Calculated properties

compound; space group; system; theory; remark; result
CsScSe2; R-3m; -; r2SCAN; -; formation energy -1.84 eV per atom
HgMgSe2; Pmc2_1, #26; +3.6% biaxial strain parallel to (001); HSE06; -; lowest optical phonon at the zone centre (negative if imaginary) 24.46 cm⁻¹
W4RhAl5; P4/m, #83; -; PET-OMAD-S (machine-learned potential); -; formation energy -0.06 eV per atom
CaSnN2O8; C2/m; -; r2SCAN; without LO-TO splitting; highest zone-center phonon frequency 1142 cm⁻¹
YInO3; Pnma, #62; -; r2SCAN; -; longest distance from In to its first shell of neighbours 2.213 Å
NaAgHgGeSSe3; P1, #1; (010) biaxial strain, ε∥ = +2%, ε⊥ = 0; HSE06; -; computed band gap 1.09 eV
CuHf3N4; Pm-3m, #221; -; HSE12s; -; computed band gap 0.00 eV
Nb3HfCN3; I4mm, #107; -; AM05; -; density of states within about 0.2 eV of the Fermi level 0.470 states/eV per atom